First-principles data

According to ωB97M-V//ωB97X-D3(BJ), gaseous AlH2(AsH3) (name: (arsine)dihydridoaluminium) has an Al(3p) character of the attached electron's orbital at the anion's equilibrium geometry of 54 %, an Al(3s) character of the attached electron's orbital at the anion's equilibrium geometry of 26 %, a H(1s) character of the attached electron's orbital at the anion's equilibrium geometry of 14 % and a r_rms of the extra electron's orbital in the relaxed anion of 2.2 Å.